Simulation summary

formula, symmetry, case, functional, net magnetic moment [μB/atom]
MnRh6Co, "P-6m2, No. 187", uniaxially strained by -3.6% along [1-100], DFT (PBE), 0.04
Ba2MnFeF8, P21/m, -, PBE+U, 0.08